First-principles data

r2SCAN meta-GGA run on La2Pd4Pt2Al (C2/m), +1.2% uniaxial strain along [001] finished: calculated VBM–CBM gap = 0.00 eV
DD-r²SCANH run on BrOSc (C2/m), on the lattice of ScOI finished: calculated smallest direct gap = 6.105 eV
SevenNet-l3i5 (machine-learned potential) run on Cu2NiAl2B2 (Cmmm) finished: minimum optical phonon frequency ω_min at the Γ point (imaginary modes negative) = 95.82 cm^-1
PET-OMat-S (machine-learned potential) run on Ba3Cu4La (P4/mmm) finished: arithmetic mean of the Voigt and Reuss shear moduli = 11.23 GPa, polycrystalline Young's modulus (Hill) = 29.78 GPa, elastic tensor component C11 = 43.23 GPa, elastic tensor component C12 = 22.71 GPa, elastic tensor component C13 = 19.23 GPa, elastic tensor component C33 = 47.80 GPa
AM05 run on AsMgNi (F-43m), on the lattice of NiZnAs finished: net spin moment = 0.00 Bohr magnetons per atom
PET-OMAD-S (machine-learned potential) run on MoN2Ta (Pmma) finished: formation energy = -0.86 eV/atom
EAM (force field) run on Ta5W3 (R32), -1% uniaxial strain along [0001] finished: mean atomic volume = 17.4 Å³ per atom
r²SCAN+D3(BJ) run on Au2CaGeS2Se2 (C2), +1.2% biaxial strain in the (100) plane finished: mean atomic volume = 24.7 Å³ per atom
DFT (PBEsol) run on Cd3Mg3S2Te4 (Pm) finished: orientationally averaged effective hole mass (harmonic average) = 0.298 m_0
HSE06 hybrid DFT run on Mg2STe3Zn2 (R3m) finished: calculated smallest direct gap = 1.399 eV, arithmetic mean of the Voigt and Reuss shear moduli = 17.26 GPa, polycrystalline Young's modulus (Hill) = 45.83 GPa, elastic tensor component C11 = 67.14 GPa, elastic tensor component C12 = 32.15 GPa, elastic tensor component C13 = 28.76 GPa
DFT (PBEsol) run on Ca2PbBiO6 (R3) finished: spectral reflectance at 589 nm = 22.00 %, refractive index at 193 nm = 2.534, extinction coefficient κ (λ = 193 nm) = 1.192
rev-vdW-DF2 run on Sr2CaMgCu4Sb4 (C2/m), +1% biaxial strain in the (001) plane finished: calculated VBM–CBM gap = 0.00 eV